DFT results

compound & symmetry & system & theory & remark & result \\
\hline
zinc-blende GaAs & F-43m & B on Ga's site next to Zn on Ga's site, charge -1, Cs symmetry, local vibrational mode: the 3rd highest of 3 & r2SCAN & - & harmonic frequency ω 477 1/cm; harmonic frequency calculated in the 64-atom host supercell with one k-point 467 1/cm; harmonic vibrational frequency with the defect's ¹¹B replaced by ¹⁰B 498 1/cm \\
gas-phase ligand exchange InCl3 + Si(CH3)3(N(CH3)2) → In(N(CH3)2)Cl2 + SiCl(CH3)3 & - & - & PW6B95-D3(BJ)//ωB97X-D3(BJ) & not checked against measurements & ΔH_r(T = 298 K) 30.9 kJ/mol \\
diamond (C) & - & S_C-H_i pair, energetically preferred configuration in each charge state & HSE06 & - & Fermi level above E_V at which the stable charge state changes between 0 and -1, for a hydrostatic volume change of -1.5% 5.323 eV; Fermi level above E_V at which the stable charge state changes between 0 and -1, for a hydrostatic volume change of +1.5% 5.241 eV; (0/-1) charge transition level above the VBM at -1% strain under uniaxial stress along [110], most favorable defect orientation 5.181 eV; (0/-1) charge transition level above the VBM at +1% strain under uniaxial stress along [110], most favorable defect orientation 5.084 eV \\
PdSi & Pnma & freestanding 0.17-nm-thick (010)-oriented thin film, 1 monolayer & PBEsol + non-self-consistent spin-orbit coupling on rescaled r2SCAN geometries & as cut, the layer is separate chains rather than a bonded sheet; partly reconstructed from the ideal cut & N(E_F) 0.908 states/(eV atom) \\
first transition state (TS1) for breaking the Si-N bond of the Si3N4 model cluster SiF3-N(SiH3)2 with H3PO4 in water & - & 2 further explicit waters, etchant at 1 mol/L, associative path; at this point: Si-O forms & B3LYP-D4/C-PCM & - & Si–N distance to the leaving group 1.681 Å; unsigned wavenumber of the imaginary mode 127 1/cm; length of the forming Si–O bond 2.560 Å; ∠(incoming group···central atom–leaving group) 80 degrees \\
AlIr & Pm-3m & hafnium diffusion by exchange with a vacancy, initial configuration Hf on Ir site plus V(Ir), ground-state pair has Hf shifted to the Al site & r2SCAN & - & Bader charge on Hf at the saddle point 1.50 e; transition-state hafnium magnetic moment 0 Bohr magnetons; saddle-point relaxation volume 13.4 Å³; minimum Hf-Ir distance at the transition state 2.67 Å; minimum Hf-Al distance at the transition state 2.71 Å \\
Ni & Fm-3m & free-standing 0.8 nm thick (111) film, 4 atomic layers & PBEsol & this method missed its lab check on elements' work functions & workfunction ϕ 5.24 eV \\
monoclinic ZrO2 & - & F_O-Sc_Zr pair, charge +1, spin 1/2, on the O site with 3 Zr at a mean 2.09 Å, about C1 symmetry, nucleus: O with 3 Zr at 2.04 to 2.22 Å, 2.69 Å from the atom with the most spin & r2SCAN on HSE06 geometries & in a test radical the isotropic part was over 25% off the all-electron value & ¹⁷O Fermi contact term -15.5 MHz; anisotropic part b of the ¹⁷O hyperfine interaction (A∥ = a_iso + 2b) -14.3 MHz \\
amorphous indium-gallium oxide (2:1 In:Ga) & - & Ga atom (bonded to 5 O; 3.85 Å from the defect) at an O vacancy holding one H (charge -1; as H on metal; the missing O was bonded to 2 In and 1 Ga; nearest metals Ga at 1.5 Å, In at 2.0 Å, In at 2.6 Å, In at 3.2 Å and Ga at 3.2 Å) & HSE06 on r2SCAN geometries & such values missed their lab check; a learned potential made the glass; it may ionize in a larger cell; metals trap two of the electrons, and in HSE06 such forms are almost never as stable as charge +1 & ⁷¹Ga quadrupole coupling constant (C_Q) 9.5 MHz \\
hydroxylated β-Ga2O3(010) at a terminal OH coverage of 5.8 nm⁻² and a bridging OH coverage of 5.8 nm⁻² & - & C atom (in C2H6GaO; bonded to 3 H and C) of the adsorbed product of the step O-GaEt2* + H2O → O-GaEt(OH)* + C2H6 (earlier: GaEt3 binds at O-H and loses Et as C2H6), coverage 0.73 × 10¹⁴ cm⁻² & r2SCAN on r2SCAN+rVV10 geometries & the product may have lower forms & C Bader charge (ground state) 0.03 e; Bader charge of C with the core hole (hole charge included) -1.07 e; ΔN_Bader of the adsorbate (core-hole state minus ground state, overestimates charge transfer) 0.13 \\
amorphous In-Zn oxide (In:Zn = 1:1) & - & Zn atom (bonded to 4 O at 1.97 to 2.02 Å), defect-free, quenched sample 6 & r2SCAN & such values missed their lab check; a learned potential made the glass & ⁶⁷Zn NMR quadrupolar coupling parameter C_Q -8.5 MHz; electric field gradient asymmetry parameter 0.27 \\
β-Si3N4(0001) with 6.0 NH2 and 6.0 NH per nm² & - & band of the symmetric C-H stretch of CH2 bonded to two C (one mode per cell) at the reacting site after the step N-H* + Ru(EtCp)(dmpd) → N-Ru(EtCp)* + Hdmpd (dmpd = 2,4-dimethylpentadienyl), 1.5 nm² cell & PBEsol & the product may have lower forms & average length of the stretching bonds 1.110 Å \\
a shorted capacitor of polar (Pca21) Hf0.5Zr0.5O2 (001) between Mo(110) electrodes & - & 8 cation planes thick, ordered alloy, bcc Mo strained to fit the film, abrupt single-domain model, polarization counted from cubic fluorite, with 1 O added for each outermost cation at its top interface, polarized toward the top interface & PBEsol on r2SCAN+rVV10 geometries & not checked against measurements & through-thickness electric field in the film (positive along P, negative against it) 0.1 MV/cm \\
cubic SrTiO3 (Pm-3m) with Sb on 6.25% of the Ti sites (1.0×10²¹ cm⁻³) & - & periodic array of neutral dopants, at the undoped r2SCAN lattice, no spin-orbit coupling & HSE06 on r2SCAN geometries & not checked against measurements & calculated bandgap of the undoped material 3.306 eV \\
amorphous InGaZnO_x (In/Ga/Zn molar ratio 3/1/1) & - & In atom (bonded to 5 O; 2.72 Å from the defect) at interstitial H (charge +1; as a hydroxyl; nearest metals Ga at 2.4 Å, In at 2.6 Å, In at 2.7 Å, Zn at 2.8 Å and In at 3.0 Å) & HSE06 on r2SCAN geometries & such values missed their lab check, which had only other elements; a learned potential made the glass & indium-115 quadrupolar coupling C_Q -160 MHz \\
layered perovskite Sr5Ti4O13 (Ruddlesden-Popper type) with Sn occupying 2 of the Ti sites in every 2 formula units & - & lowest arrangement found, stress-free, space group Aea2, the ideal Ruddlesden-Popper cell's axes a ≤ b, single domain at 0 K and fixed strain & r2SCAN+rVV10 with PBEsol's Born charges and ε∞ & this method missed its lab check; a very soft mode makes the permittivity uncertain along one axis; functionals disagree over twofold along one direction; functionals disagree on whether it's polar; its symmetry isn't settled & Tr(ε_static)/3 1320; static dielectric tensor component ε_aa 1960; static permittivity ε_b 1960; static dielectric tensor component ε_cc 26.7 \\